Simulation summary

CsNaPbF6 (P312) | hybrid DFT (HSE06) | theoretical smallest direct gap: 5.794 eV
Zr3Se3S2Te (P1) | MVS | theoretical smallest direct gap: 1.327 eV